First-principles data

Calculations on an interstitial H atom in orthorhombic MgSiO3 (Pbca) with HSE yield a (-1/+1) transition level above the valence band of 4.57 eV and a (-1/+1) transition level below the conduction band of 2.20 eV.
With r2SCAN with HSE06 band edges, we obtain for an As vacancy in cubic TaRuAs (F-43m) a (0/+1) donor level above the valence band of 0.74 eV, a (0/+1) donor level below the conduction band of 0.59 eV, a (-1/0) acceptor level above the valence band of 0.85 eV, a (-1/0) acceptor level below the conduction band of 0.48 eV, a (-2/-1) double acceptor level above the valence band of 1.04 eV and a (-2/-1) double acceptor level below the conduction band of 0.28 eV.
Calculations on Pt vacancy in Li2Pt(IO3)6 (P3) with r2SCAN with HSE06 band edges yield a (0/+3) transition level above the valence band of 0.64 eV, a (0/+3) transition level below the conduction band of 2.90 eV, a (-1/0) acceptor level above the valence band of 1.41 eV and a (-1/0) acceptor level below the conduction band of 2.13 eV.
Calculations on a Ni atom occupying a Ga lattice site in orthorhombic YGaS3 (Ama2) with r2SCAN+rVV10 with HSE06 band edges yield a (0/+1) donor level above the valence band of 0.36 eV, a (0/+1) donor level below the conduction band of 2.49 eV, a (-1/0) acceptor level above the valence band of 1.14 eV, a (-1/0) acceptor level below the conduction band of 1.71 eV, a (-2/-1) double acceptor level above the valence band of 2.60 eV and a (-2/-1) double acceptor level below the conduction band of 0.24 eV.
With r2SCAN with HSE06 band edges, we obtain for interstitial Ta in M-type LuTaO4 (C2/c) a (0/+1) donor level above the valence band of 4.31 eV, a (0/+1) donor level below the conduction band of 1.41 eV, a (-1/0) acceptor level above the valence band of 4.65 eV and a (-1/0) acceptor level below the conduction band of 1.07 eV.
Calculations on a Ni atom occupying a Ta lattice site in cubic Sr2CoTaO6 (Fm-3m) with HSE yield a (-2/-1) double acceptor level above the valence band of 0.92 eV, a (-2/-1) double acceptor level below the conduction band of 3.06 eV, a (-3/-2) triple acceptor level above the valence band of 1.66 eV and a (-3/-2) triple acceptor level below the conduction band of 2.32 eV.
Calculations on a S vacancy in orthorhombic Sb4Se3S3 (Pmc2_1) (Wyck. 2b, frac. coords. 0.5 0.45 0.27) with HSE (remark: further charges may be stable) yield a (0/+2) transition level above the valence band of 1.09 eV and a (0/+2) transition level below the conduction band of 0.40 eV.
Calculations on an interstitial H atom neighboring an interstitial H atom in hexagonal BN with HSE yield a (-2/0) transition level above the valence band of 4.88 eV and a (-2/0) transition level below the conduction band of 0.67 eV.
Calculations on a P atom occupying a S lattice site in rhombohedral MgS (R3m) (position 3a, x/a = 0, y/b = 0, z/c = 0.31) with HSE yield a (+2/+3) triple donor level above the valence band of 0.60 eV, a (+2/+3) triple donor level below the conduction band of 3.93 eV, a (+1/+2) double donor level above the valence band of 0.86 eV, a (+1/+2) double donor level below the conduction band of 3.67 eV, a (0/+1) donor level above the valence band of 1.40 eV and a (0/+1) donor level below the conduction band of 3.13 eV.
Calculations on a N vacancy in monoclinic InGa3N4 (Cm) (position 2a, x/a = 0.43, y/b = 0, z/c = 0.74) with HSE (remark: further charges may be stable) yield a (0/+1) donor level above the valence band of 2.16 eV and a (0/+1) donor level below the conduction band of 0.02 eV.
With r2SCAN with HSE06 band edges, we obtain for an As atom occupying an O lattice site in alpha-quartz SiO2 (remark: further charges may be stable) a (-1/0) acceptor level above the valence band of 5.16 eV and a (-1/0) acceptor level below the conduction band of 2.62 eV.
With HSE, we obtain for an interstitial H atom in triclinic Ba(PF6)F (P-1) a (-1/+1) transition level above the valence band of 5.66 eV and a (-1/+1) transition level below the conduction band of 3.02 eV.
Calculations on a C atom occupying a N lattice site in triclinic Mg4TiN4 (P-1) (atomic position 2i: 0.49, 0.81, 0.89) with r2SCAN with HSE06 band edges yield a (-1/0) acceptor level above the valence band of 1.36 eV and a (-1/0) acceptor level below the conduction band of 1.42 eV.
With HSE, we obtain for a Tb atom occupying a Cd lattice site in orthorhombic MgCd2S3 (Imm2) (remark: 4f levels left out) a (0/+1) donor level above the valence band of 2.73 eV and a (0/+1) donor level below the conduction band of 0.05 eV.
Calculations on a Si atom occupying a Ga lattice site in cubic Ga7AlSb8 (F-43m) (position 4a, x/a = 0, y/b = 0, z/c = 0) with r2SCAN+rVV10 with HSE06 band edges yield a (0/+1) donor level above the valence band of 0.92 eV and a (0/+1) donor level below the conduction band of 0.01 eV.
With HSE, we obtain for an O atom occupying an As lattice site in monoclinic Zn2Si2As3P (C2) (position 2a, x/a = 0, y/b = 0.27, z/c = 0) a (-1/+1) transition level above the valence band of 1.25 eV and a (-1/+1) transition level below the conduction band of 0.54 eV.
With PBE0, we obtain for a F atom occupying an O lattice site neighboring an O vacancy in monoclinic HfZrO4 (Pc) (ordered alloy) a (+2/+3) triple donor level above the valence band of 4.01 eV, a (+1/+2) double donor level above the valence band of 4.06 eV, a (0/+1) donor level above the valence band of 5.33 eV and a (-3/0) transition level above the valence band of 5.48 eV.
With PBE0, we obtain for In on Ga's site next to a vacancy of Ga in β-Ga2O3 (C2/m) (remark: In_Ga–v_Ga can rearrange into a lower defect) a (-1/0) acceptor level above the valence band of 1.56 eV and a (-2/-1) double acceptor level above the valence band of 2.51 eV.
Calculations on a Ca atom occupying an Y lattice site in tetragonal YPS4 (I4_1/acd) (position 8a, x/a = 0, y/b = 0.25, z/c = 0.38) with r2SCAN with HSE06 band edges yield a (-1/0) acceptor level above the valence band of 0.62 eV and a (-1/0) acceptor level below the conduction band of 2.59 eV.
With r2SCAN+rVV10 with HSE06 band edges, we obtain for an As atom occupying a Te lattice site in orthorhombic Rb2Te3 (Pnma) (4c (0.38, 0.25, 0.17)) a (0/+1) donor level above the valence band of 0.11 eV, a (0/+1) donor level below the conduction band of 1.28 eV, a (-1/0) acceptor level above the valence band of 0.99 eV and a (-1/0) acceptor level below the conduction band of 0.39 eV.
Calculations on a Cl atom occupying an O lattice site in monoclinic SrSn(PO4)2 (C2/c) (crystallographic site 8f, atomic coordinates (0.05, 0.28, 0.1)) with r2SCAN with HSE06 band edges yield a (-1/+1) transition level above the valence band of 4.33 eV and a (-1/+1) transition level below the conduction band of 1.49 eV.
With r2SCAN with HSE06 band edges, we obtain for an Al vacancy in tetragonal Ti2Pd2AlSb (I-42d) a (-1/0) acceptor level above the valence band of 0.79 eV and a (-1/0) acceptor level below the conduction band of 0.07 eV.
With DD-RSH-CAM, we obtain for a Cl vacancy in orthorhombic CsAgCl2 (Cmcm) (4c (0, 0.72, 0.25)) a (-1/+1) transition level above the valence band of 3.48 eV and a (-1/+1) transition level below the conduction band of 2.26 eV.
With r2SCAN+rVV10 with HSE06 band edges, we obtain for I on Te's site in SnTe (Pnma) a (0/+1) donor level above the valence band of 0.46 eV and a (0/+1) donor level below the conduction band of 0.00 eV.